Computed values

Compound, Space group, lab value, Method, Result
Zr5O2N5, C2/m, -, r2SCAN, imaginary dielectric function ε_2 (interband only) at 3 eV 4.0; imaginary dielectric function ε_2 (interband only) at 5 eV 7.1
Rb2Hg2SnTe4, "C2/m, no. 12", -, r²SCAN+rVV10 shifted to the HSE06 gap, calculated energy difference ΔE (absorption onset minus band gap) 0.48 eV; direct absorption edge (α = 10 μm⁻¹) 1.94 eV; direct absorption coefficient at 589 nm 11 per μm; photovoltaic efficiency limit of a 0.5 μm film from direct optical transitions 16.1 %
Y2Pt4ZnGe3, "P-4m2, no. 115", -, r2SCAN, imaginary dielectric function ε_2 (interband only) at 3 eV 8.7; imaginary dielectric function ε_2 (interband only) at 5 eV 7.8
LaGdO2I2, P4mm, -, r²SCAN+rVV10, electron density-of-states effective mass 17 m₀; N_c at room temperature 1.8e+21 cm⁻³; energy separation to the next conduction band of the same spin 0.02 eV; hole effective mass 0.91 m₀; density of states effective mass of holes 4.6 m₀; effective density of states in the valence band at room temperature 2.5e+20 cm⁻³
Sr3TcO6, "P2_1/c, no. 14", -, r2SCAN, technetium electric field gradient (V_zz) 8.51 ×10²¹ V/m²; η_Q(Tc) 0.28; size of the Tc NMR quadrupolar coupling C_Q 26.5 MHz; highest ν_NQR(Tc) 4.39 MHz
NH4NaMnP2O7·3H2O, Cc, -, r²SCAN+U, net spin moment 0.00 μB/atom
Na2MnN2, "Ibam, no. 72", -, r2SCAN, mean net atomic charge of Na from Bader analysis 0.84 e; mean net atomic charge of Mn from Bader analysis 1.34 e; mean net atomic charge of N from Bader analysis -1.51 e
Ti6PtTe2, "P-62m, no. 189", -, r2SCAN, mean net atomic charge of Ti from Bader analysis 1.06 e; mean net atomic charge of Pt from Bader analysis -2.72 e; mean net atomic charge of Te from Bader analysis -1.82 e
Pd13Tl9, "P-3m1, no. 164", -, r2SCAN, average interband ε₂ between 800 and 2500 nm 51
Ba2RhGa2, "C2/m, no. 12", -, r2SCAN, wavelength of the reflectance dip 400 nm; reflectivity at the dip 44 %
Sc2Mn3Al, "C2, no. 5", -, r2SCAN, incompressibility 71 GPa
La8AsTe4S3, "R-3m, no. 166", -, r²SCAN+rVV10, wavelength of the reflectance dip 600 nm; reflectivity at the dip 13 %
Li3CuNb4O12, "P1, no. 1", -, r²SCAN+SOC, SOC-induced valence-band spin splitting 59 meV; SOC-induced conduction-band spin splitting 50 meV
NdCrO4Cl, "C2/m, no. 12", -, r2SCAN, hole mass parallel to the c-axis 0.56 m₀
NiPt4Ga, "Cmmm, no. 65", -, r2SCAN, density of states at the Fermi level with spin-orbit coupling 0.64 per eV per atom
Na3CoPd3O8, "C2/m, no. 12", -, r²SCAN+U, net spin moment 0.00 μB/atom
La3Cu2Ag, "P4/mmm, no. 123", -, r2SCAN, volume 25.4 Å³/atom
CdO, "I4/mcm, no. 140", "CdO (Fm-3m): electron mass = 0.14 m_e, electron mass = 0.2 m_e (300 K)", r2SCAN, m_e* (∥ ab) 0.18 m₀; m_e*[001] 0.21 m₀
Ta3WMn8, "P1, no. 1", -, r2SCAN, plasma frequency ω_p 1.82 eV; Fermi velocity v_F (rms) 1.43 ×10⁵ m/s; product of resistivity and mean free path 23.0 ×10⁻¹⁶ Ω m²; plasma frequency along the direction where it is lowest 1.78 eV; maximum plasma frequency 1.85 eV; ρλ product along the best axis 21.2 ×10⁻¹⁶ Ω m²
CaIr2Al2, "P4/mbm, no. 127", -, r2SCAN, real permittivity ε′ at 633 nm -2.6; Im(ε) at 633 nm 15
CoZnIn, "Pmmm, no. 47", -, r2SCAN, net spin moment 0.00 μB/atom
Cs2CeSe2Cl2, "I4/mmm, no. 139", -, r²SCAN+rVV10, E_hull 97 meV/atom; E_coh 4.05 eV atom⁻¹; theoretical density 3.96 g/cm^3
C7H16NPSi, "P2_1/m, no. 11", -, r²SCAN+rVV10, E_hull 166 meV/atom; E_coh 4.15 eV atom⁻¹; theoretical density 1.13 g/cm^3
Na4Ce3MnS8, "R-3m, no. 166", -, r2SCAN, orbital-resolved DOS at E_F for Ce 5d (eV⁻¹ per Ce atom) 0.018; orbital-resolved DOS at E_F for Ce 4f (eV⁻¹ per Ce atom) 4.42; orbital-resolved DOS at E_F for Mn 3d (eV⁻¹ per Mn atom) 0.006; orbital-resolved DOS at E_F for S 3p (eV⁻¹ per S atom) 0.021